Simulation summary

* ordered Hf₀.₅Zr₀.₅O₂ [Pc], V_{O}-C_{O}, polar orthorhombic phase, Hf and Zr in alternate (001) planes, charge +1, spin 1/2, on the O site with 2 Hf and 2 Zr at a mean 2.19 Å and the O site with 2 Hf and 2 Zr at a mean 2.19 Å, about C1 symmetry, nucleus: Zr with 6 O at 2.06 to 2.37 Å and 1 C at 2.45 Å, 2.45 Å from the atom with the most spin: DD-PBE0 on HSE06 geometries (remark: this charge is never the stable one; the isotropic part lacks core polarization) anisotropic component (A∥ − A_iso)/2 of the ⁹¹Zr hyperfine tensor -7.92 MHz
* monoclinic ZrO2 [P21/c], La on Zr's site, charge +1, spin 1, about C1 symmetry, nucleus: Zr with 7 O at 2.05 to 2.21 Å, 2.05 Å from the atom with the most spin: PBEsol on HSE06 geometries (remark: a lower, rearranged state exists; the isotropic part lacks core polarization) anisotropic component (A∥ − A_iso)/2 of the ⁹¹Zr hyperfine tensor -0.20 MHz